DFT results

r²SCAN gives rhombohedral Sc₃N₂ (R3̄m) a max. atomic moment of 0.12 Bohr magnetons, a saturation magnetic polarisation Js of 0.00 T, an absolute spin polarisation at the Fermi level of 0.00 % and a magnetic energy difference ΔE = E_other − EFM (lowest-energy other order) of -37 meV per magnetic atom. r2SCAN+rVV10 predicts that orthorhombic BaLuAgSe₃ (Cmcm) has a formation enthalpy of -1.75 eV/atom. phonons alone in r2SCAN, at 300 K gives beta-PdZn (P4/mmm) a r2SCAN electron mean free path at room temperature of 30.9 nm. r²SCAN gives rhombohedral BaCu₂Ge (R3̄m) a ρ_calc of 6.35 g/cm³, an energy relative to the most stable decomposition products of 79 meV per atom, an atomisation energy per atom of 3.71 eV/atom and a DOS at the Fermi level of 0.39 per eV per atom. Boltzmann equation in r2SCAN gives tetragonal ZnBe₃O₄ (I4̄2m) an off-diagonal share of the lattice thermal conductivity at room temperature from r2SCAN Boltzmann transport of 1.00 %, an anisotropy factor κ_lat(max)/κ_lat(min) at room temperature from the BTE with the r2SCAN meta-GGA of 1.05, a lowest directional κL at room temperature (r2SCAN, phonon BTE) of 39.14 W/(m·K), a mean relative spectral width of the phonon modes at room temperature from Boltzmann transport theory at the r²SCAN level of 0.60 % and an avg. lattice thermal conductivity (LTC) at room temperature with the r2SCAN meta-GGA of 39.8 W/(m·K). PBE0 gives hexagonal LuGaO₃ (P6₃cm) a calculated lowest direct bandgap of 5.33 eV, a ρ_calc of 8.19 g/cm³ and an energy relative to the most stable decomposition products of 15 meV per atom. Experiment gives LuGaO3 (phase not stated) a density of 8.8 g/cm³. r²SCAN predicts that CrB-type NbB (spin-orbit: if heavy) has a lowest principal value of ρe-ph at room temperature from r2SCAN with any correction for spin-orbit interaction of 8.34 μΩ cm, a maximum-to-minimum directional resistivity ratio from r2SCAN with any spin-orbit coupling correction of 1.53, an electron-phonon resistivity at 77 K in the Ziman approximation of 0.62 μΩ cm, a phonon-limited TCR at room temperature (r2SCAN, including any SOC correction) of 0.455 % per K, a Drude relaxation time at room temperature (r2SCAN, with any spin-orbit correction) of 21.1 fs and a ħω_p (r2SCAN, incl. any SOC correction) of 4.90 eV. r2SCAN+rVV10 gives orthorhombic NaCd₄O₅ (Immm) a minimum plasma frequency over polarization directions of 1.22 eV, an intermediate principal plasma energy normalized to the largest of 0.99, a total solar absorptance of a smooth, flat surface of 65 %, a light transmittance τv of a layer of thickness 10 nm under daylight illumination of 91 %, a plasmonic figure of merit −ε′/ε″ at 633 nm of 0.00 and a reflectivity at 633 nm of 4 %.